First-principles data

α-cristobalite SiO2(101) with 4.9 single silanols per nm², band of the O-H stretch of OH bonded to Mo (one mode per cell) at the reacting site after the step O-MoCl3(OH)* + H2O → O-MoCl2(OH)2* + HCl (earlier: MoCl5 binds at O-H and loses Cl as HCl, then H2O replaces the grafted group's Cl with OH, releasing HCl), 1.6 nm² cell
functional: PBEsol
remark: such values missed their lab check in r2SCAN+rVV10; the product may have lower forms
wave number (harmonic): 3584 1/cm

Si(100)-(2×1):H with one H bonded to each Si of every dimer, band of the antisymmetric C-H stretch of CH3 bonded to O (6 modes per cell) at the reacting site after the step Si-H* + Hf(OMe)4 → Si-Hf(OMe)3* + MeOH, lateral cell size 1.2 nm²
functional: rev-vdW-DF2
remark: the product may have lower forms
mean harmonic wavenumber weighted by IR intensity: 2973 1/cm

cubic yttrium sesquioxide, aluminum dopant on an yttrium site complexed with an oxygen vacancy, charge -2, C1 symmetry, local vibrational mode: the highest of 2, mainly a stretch of O-Al
functional: RPBE at r2SCAN's lattice
remark: its lab check passed, but had no case like this; may lie within the host's longitudinal optical band
wave number within the harmonic approximation: 631 1/cm

2H-aluminium nitride, nitrogen interstitial complexed with a nitrogen interstitial, charge -1, C1 symmetry, local vibrational mode: the highest of 3 found about its light atoms, mainly a stretch of N-N
functional: RPBE at r2SCAN's lattice
remark: the defect has a further local mode, which wasn't calculated
wave number within the harmonic approximation: 1245 1/cm

zinc-blende cadmium(II) telluride [F-43m, No. 216], chlorine dopant on a tellurium site complexed with interstitial hydrogen, charge 0, Cs symmetry, local vibrational mode: the 3rd highest of 4, a bend or wag of H across its bonds to Cd and Cd
functional: RPBE at r2SCAN's lattice
harmonic frequency calculated in the 64-atom host supercell with one k-point: 391 1/cm

amorphous InGaZnO4 with 6.9 OH per nm², band of the Si-H stretch of SiH2 bonded to N and O (the higher in wavenumber of 2 such; one mode per cell) at the reacting site before the step O-SiH2(NEt2)* + H2O → O-SiH2(OH)* + HNEt2 (earlier: SiH2(NEt2)2 binds at O-H and loses NEt2 as HNEt2), 1.2 nm² cell
functional: PBEsol
remark: such values missed their lab check in r2SCAN+rVV10; one small patch, and a learned potential made the glass
wave number (harmonic): 2134 1/cm

bare cobalt (0001) substrate, band of the symmetric Co-Cl stretch of Cl bonded to three Co (mixed with the motion of the slab's own bonds; one mode per cell) at the reacting site after the step MoOCl4 → MoOCl3* + Cl*, lateral cell size 0.8 nm²
functional: PBEsol
remark: such values missed their lab check in r2SCAN+rVV10; the product may have lower forms
wave number (harmonic): 316 1/cm

hydroxylated monoclinic HfO2(-111), with 2.3 terminal OH and 2.3 bridging OH per nm², band of the Hf-O stretch of OH bonded to two Hf (mixed with the antisymmetric Hf-O stretch of O bonded to three Hf and Mo; one mode per cell) at the reacting site after the step O-H* + MoF6 → O-MoF5* + HF, 1.3 nm² cell
functional: PBEsol
remark: such values missed their lab check in r2SCAN+rVV10; other bonds also changed, which the equation doesn't show; the product may have lower forms; less sure, as it couples to atoms that were held
wave number (harmonic): 572 1/cm

4H-SiC(11-20) surface with all other sites capped by H, band of the Si-H stretch of SiH bonded to three C (the lower in wavenumber of 2 such; one mode per cell) beside the reacting site before the step SiH4(g) → SiH3* + H* (at two bonded surface atoms (bare Si and bare C)), lateral cell size 1.1 nm²
functional: PBEsol
wave number (harmonic): 2067 1/cm

β-Si3N4(0001) with 6.0 NH2/nm² and 6.0 NH/nm², band of the Si-N stretch of NH2 bonded to Si (mixed with the motion of the slab's own bonds; 3 modes per cell) at the reacting site after the step N-H* + SiMe3(NMe2) → N-SiMe2(NMe2)* + CH4, lateral cell size 1.5 nm²
functional: PBEsol
remark: such values missed their lab check in r2SCAN+rVV10; the product may have lower forms
mean harmonic wavenumber weighted by IR intensity: 834 1/cm

zinc-blende GaAs [F-43m], Mg on Ga's site next to interstitial Li, charge 0, C2v symmetry, local vibrational mode: the highest of 6, shared by the defect's Mg and Li
functional: HSE06 at r2SCAN's lattice
harmonic frequency calculated in the 64-atom host supercell with one k-point: 418 1/cm

hydroxylated α-Al2O3(0001), with 15.3 bridging OH per nm², band of the O-H stretch of hydrogen-bonded OH bonded to two Al (the lower in wavenumber of 2 such; one mode per cell) at the reacting site before the step O-H* + O-Hf(OH)3* → (O)2Hf(OH)2* + H2O (earlier: HfCl4 binds at O-H and loses Cl as HCl, then H2O replaces the grafted group's Cl with OH, releasing HCl (three times)), 1.4 nm² cell
functional: r2SCAN+rVV10
remark: such values missed their lab check in r2SCAN+rVV10
wave number (harmonic): 3586 1/cm
ω_harm (D in place of H): 2613 1/cm

bare iridium (111) substrate, band of the umbrella of CH3 bonded to Ir (one mode per cell) at the reacting site before the step Me* → CH2* + H* (earlier: Me is adsorbed alone), lateral cell size 1.0 nm²
functional: rev-vdW-DF2
remark: such values missed their lab check in r2SCAN+rVV10
wave number (harmonic): 1169 1/cm

clean InAs(110) slab, band of the C-H stretch of CH3 bonded to N (the lower in wavenumber of 2 such; one mode per cell) at the reacting site after the step SiMe3(NMe2) → SiMe3* + NMe2*, lateral cell size 1.6 nm²
functional: PBEsol
remark: the product may have lower forms
wave number (harmonic): 2820 1/cm

GaN(10-10) with all Ga on-top sites singly occupied by NH2 and all N on-top sites by H, band of the wag of NH2 bonded to Ga (4 modes per cell) at the reacting site before the step N-H* + HfCl4 → N-HfCl3* + HCl, lateral cell size 1.0 nm²
functional: rev-vdW-DF2
mean harmonic wavenumber weighted by IR intensity: 704 1/cm

bare Ru(0001), band of the antisymmetric C-H stretch of CH3 bonded to C (4 modes per cell) at the reacting site after the step ZnEt2 → ZnEt* + Et*, 1.0 nm² cell
functional: PBEsol
remark: such values missed their lab check in r2SCAN+rVV10; the product may have lower forms
mean harmonic wavenumber weighted by IR intensity: 2988 1/cm

bixbyite In2O3 [Ia-3], N on O's site next to Zn on In's site, charge -1, C1 symmetry, local vibrational mode: the only one, mainly a stretch of In-N
functional: r2SCAN
remark: its lab check passed, but had no case like this
wave number within the harmonic approximation: 680 1/cm
ν̃_harm (¹⁴N → ¹⁵N at the defect's N): 661 1/cm

zinc-blende ZnS, silver dopant on a zinc site complexed with interstitial hydrogen, charge 0, C3v symmetry, local vibrational mode: the 3rd highest of 4, mostly of atoms other than the defect's H, 2-fold degenerate, in a phonon gap
functional: r2SCAN
remark: its lab check passed, but had no case like this
wave number within the harmonic approximation: 260 1/cm
harmonic frequency calculated in the 64-atom host supercell with one k-point: 262 1/cm
harmonic LVM frequency ω after D-for-H substitution at the defect: 252 1/cm

bare molybdenum (110) substrate, band of the antisymmetric Mo-C stretch of C bonded to three Mo, O and W (the highest in wavenumber of 3 such; one mode per cell) at the reacting site after the step W(CO)6 → W(CO)5* + CO*, lateral cell size 1.1 nm²
functional: rev-vdW-DF2
remark: such values missed their lab check in r2SCAN+rVV10; the product may have lower forms
wave number (harmonic): 456 1/cm

h-boron nitride, aluminum dopant on a boron site complexed with a carbon dopant on a boron site, at the measured lattice, charge -1, C1 symmetry, local vibrational mode: the only one
functional: PBEsol
remark: the defect's name may not fit its relaxed structure; may lie within the host's longitudinal optical band
wave number within the harmonic approximation: 1541 1/cm

monoclinic ZrO2 [P21/c], Si on Zr's site next to Ta on Zr's site, charge +1, C1 symmetry, local vibrational mode: the highest of 2, mainly a stretch of O-Si
functional: r2SCAN
remark: its lab check passed, but had no case like this
wave number within the harmonic approximation: 941 1/cm
harmonic vibrational frequency with silicon-30 substituted for the defect's silicon-28 atom: 935 1/cm
harmonic wavenumber after ¹⁶O → ¹⁸O isotopic substitution of one oxygen atom 1.64 Å from the defect's silicon: 904 1/cm

hydroxylated hexagonal La2O3(0001), with 10.0 OH per nm², band of the antisymmetric La-O stretch of OH bonded to three La (mixed with the bend of OH bonded to three La; 4 modes per cell), 1.2 nm² cell
functional: PBEsol
remark: such values missed their lab check in r2SCAN+rVV10; one of several forms of this termination; less sure, as it couples to atoms that were held
mean harmonic wavenumber weighted by IR intensity: 382 1/cm